| compound | system | functional | remark | result |
|---|---|---|---|---|
| hydroxylated α-cristobalite SiO2(101) with 4.9 single silanols per nm² | reaction O-Hf(C5H5)(NMe2)2* + H2S → O-Hf(C5H5)(NMe2)(SH)* + HNMe2 (co-reactant's ligand exchange; following O-H* + HfCp(NMe2)3 → O-Hf(C5H5)(NMe2)2* + HNMe2; the grafted Hf is bonded to one O of the surface), 1.63 nm² slab cell | transition-state theory on ωB97M-V//r²SCAN+rVV10 | r2SCAN+rVV10 missed its lab check on barriers; a lower path may exist | log10 of the rate constant in s⁻¹ from the adsorbed state at 300 °C 6.7; log10 of the rate constant in s⁻¹ from the adsorbed state at 400 °C 7.6 |
| OH-functionalized Si(100)-(2×1) with one OH/H pair on each dimer, identically oriented throughout the row | reaction O-H* + BCl3 → O-BCl2* + HCl (first ligand exchange), periodic cell with a 1.18 nm² cross section | transition-state theory on HSE06-D3(BJ)//r²SCAN+rVV10 with a ωB97M-V cluster correction | r2SCAN+rVV10 missed its lab check on barriers | log10 of the rate constant (s⁻¹) for reaction from the adsorbed state at 400 °C 5.3 |
| H-terminated Si(001)-(2×1) | reaction GaCl3(g) + H* → GaCl2* + HCl(g) (exchange with a surface group; the two bonds swap partners) at a surface Ge atom next to Si, 2.36 nm² slab cell | transition-state theory on rev-vdW-DF2//r²SCAN+rVV10 | not checked against measurements | log10 of the rate constant in s⁻¹ from the adsorbed state at 800 °C 8.6; log10 of the rate constant in s⁻¹ from the adsorbed state at 1000 °C 9.4 |